First-principles data

r²SCAN run on YLuSc2In2O (Cmcm) finished: avg. NN distance (Lu) = 2.545 Å